{"compound": "bare W(110) versus hydroxylated monoclinic HfO2(-111), with 2.3 terminal OH and 2.3 bridging OH per nm²", "system": "initial uptake of tetrakis(dimethylamido)hafnium with no inhibitor, precursor at 10 Pa", "method": "transition-state theory on r²SCAN+rVV10 (no better than guessing on published processes)", "remark": "this method missed its lab check on sticking probabilities; first steps on ideal surfaces, not a film's selectivity; this approach missed its lab check on selectivity; uptake on W(110) may be too high; uptake on crystalline HfO2 may be too high", "log10 of the uptake rate on W(110) over that on crystalline HfO2 (150 °C)": 0.0, "log10 of the uptake rate on W(110) over that on crystalline HfO2 (250 °C)": 0.0, "log10 of the uptake rate on W(110) over that on crystalline HfO2 (350 °C)": 0.0}